DFT results

NaDyO$_2$ [R$\bar{3}$m]; r2SCAN+rVV10; E$_{form}$ -3.12 eV/atom
CuTi6N3S6 [P-31m]; r²SCAN; mass per unit volume 4.24 g/cm^3; formation energy with respect to competing phases 110 meV/atom; cohesive energy per atom 5.50 eV/atom; N(E$_F$) 0.32 per eV per atom
Be2AsBr [Pna21]; r2SCAN+rVV10; mass per unit volume 3.87 g/cm^3; formation energy with respect to competing phases 124 meV/atom; cohesive energy per atom 3.50 eV/atom
Ti3Fe2Co4GaGe2 [P3m1]; r²SCAN; bulk modulus B$_0$ 180 GPa
La$_5$W$_2$O$_{12}$ [C2/m]; r2SCAN+U+rVV10; mass per unit volume 7.20 g/cm^3; formation energy with respect to competing phases 23 meV/atom
Li$_4$CaO [P4/nmm]; r²SCAN; mass per unit volume 1.26 g/cm^3; formation energy with respect to competing phases 40 meV/atom; cohesive energy per atom 2.90 eV/atom; N(E$_F$) 0.32 per eV per atom
NiMnSn2O6 [R-3]; r2SCAN+U; mass per unit volume 6.39 g/cm^3; formation energy with respect to competing phases 31 meV/atom
Cs10Si4Te3 [P-42m]; G0W0@r2SCAN (with r2SCAN's spin-orbit coupling added); smallest direct bandgap in single-shot GW (G₀W₀) with spin–orbit effects 2.37 eV; calculated ΔE$_g$ (direct minus fundamental, SOC-corrected G0W0) 0.04 eV
ZrSiBi [I4/mmm], face: (0 0 1); a learned potential, on slabs that it relaxed and DFT didn't; area-weighted surface energy of the Wulff shape (MLIP-relaxed slabs, no DFT relaxation) 1.13 J m-2; Wulff area fraction of the main facet family from slabs relaxed with a machine-learning potential but not with DFT 27 %; flatness of the equilibrium crystal shape from slabs relaxed with a machine-learning potential rather than DFT 1.39; equilibrium crystal shape (ECS) elongation from MLFF-relaxed slabs without DFT relaxation 1; Wulff shape sphericity (MLIP-relaxed slabs, no DFT relaxation) 0.93; proportion of the equilibrium habit covered by {001} faces, based on MLP-relaxed slabs without DFT re-relaxation 27 %
TiAu$_2$ [I4/mmm]; r²SCAN; net magnetization 0.00 Bohr magnetons per atom
RaNbO$_3$ [P6$_3$/mmc]; r2SCAN+rVV10; net magnetization 0.00 Bohr magnetons per atom
Pt$_4$Bi$_3$Sb$_5$ [P$\bar{1}$]; r²SCAN; shear modulus of elasticity 53 GPa; Young's modulus 136 GPa
CaMgW$_2$O$_8$ [P2$_1$/c]; PBE0; calculated smallest valence-to-conduction band separation at the same k-point 7.31 eV; mass per unit volume 5.05 g/cm^3; formation energy with respect to competing phases 56 meV/atom
Y2(CN2)3 [C2/m], (100) surface; r²SCAN; ionization potential 5.60 eV
Bi$_2$Mg$_{10}$Te$_7$ [Imm2]; HSE; calculated E$_g$ 2.12 eV
Ca$_{10}$(CO$_3$)(PO$_4$)$_6$ [P1]; HSE; calculated E$_g$ 7.06 eV